Computed values

HSE06 ΔSCF on r2SCAN+rVV10 geometries run on clean monoclinic HfO₂(1̄11) surface, surface Hf atom (bonded to 6 O, and to F of the adsorbate; 1.4 Å below the adsorbate-free surface's top heavy atom; one of 2 alike) beside reacted WF6 (split into F5W (on Hf and O) and F (on Hf)), adsorbed at a surface density of 0.76 × 10¹⁴ per cm² (remark: its lab check passed, but had no case like this; other products may be lower; less sure for a transition metal in a compound) finished: Hf 4f7/2 binding energy shift relative to the substrate peak = 0.16 eV
PBEsol ΔSCF on r2SCAN+rVV10 geometries run on α-cristobalite SiO2(101) with 4.9 single silanols per nm², Hf atom (in C6H20HfN3O3Sn; bonded to 3 O and N, and to 2 O of the surface) of the adsorbed product of the step Hf-O-H* + Sn(NMe2)4 → Hf-O-Sn(NMe2)3* + HNMe2 (earlier: HfCl4 binds at O-H and loses Cl as HCl, then H2O replaces the grafted group's Cl with OH, releasing HCl (three times)), coverage 0.61 per nm² (remark: not checked against measurements; the product may have lower forms; less sure for a transition metal in a compound) finished: ΔBE(Hf 4f7/2) vs. gas-phase HfCl₄ (reference Hf bonded to 4 Cl) = -1.99 eV
PBEsol ΔSCF on r2SCAN+rVV10 geometries run on p(2×2) asymmetric-dimer reconstruction of clean Si(100), Hf atom (in Cl3Hf; bonded to 3 Cl, and to 2 Si of the surface) of the adsorbed product of the step HfCl4 → HfCl3* + Cl*, adsorbed at a surface density of 0.85 × 10¹⁴ per cm² (remark: not checked against measurements; the product may have lower forms; less sure, as electrons probably drifted into a level that the hole pulls down; less sure for a transition metal in a compound) finished: ΔBE(Hf 4f7/2) vs. gas-phase HfCl₄ (reference Hf bonded to 4 Cl) = -2.81 eV